According to HSE06, Zn$_2$Fe$_3$RhO$_8$(01$\bar{1}$2) surface (space group R$\bar{3}$m) (outermost layer half a layer of Zn, subsurface Fe$_2$O$_4$, from the bulk band edges) has an ionization energy of 6.14 eV.

According to r2SCAN, the (100) surface of Bi2Ga2Al2O9 (space group Pbam) (ending in Bi over Ga, from the bulk band edges) has an ionization energy of 5.04 eV.

According to r2SCAN, calcium peroxide(110) surface (space group C2/c) (outermost layer CaO, subsurface 2 O, from the bulk band edges) has an ionization energy of 4.87 eV.

According to r2SCAN+rVV10, the (101) surface of BeSnSb2 (space group I-42d) (ending in Sb over Be, from the bulk band edges) has an ionization energy of 4.80 eV.

According to HSE06, CdAsP(001) surface (space group I2$_1$2$_1$2$_1$) (outermost layer 2 As, subsurface P, from the bulk band edges) has an ionization energy of 5.46 eV.

At the HSE06 level, cubic rubidium manganese trichloride(211) surface (outermost layer half a layer of Cl, subsurface RbMnCl, from the bulk band edges) shows an ionization energy of 8.17 eV.

At the r2SCAN level, CaBiCuS$_3$(001) surface (space group P2$_1$/m) (outermost layer S, subsurface S and Bi, from the bulk band edges) shows an ionization energy of 4.82 eV.

At the HSE06 level, Nd$_7$S$_6$Cl$_9$(010) surface (space group P2/c) (outermost layer 2 Cl, subsurface 2 Cl and 2 Cl, from the bulk band edges) (remark: 4f levels left out) shows an ionization energy of 6.54 eV.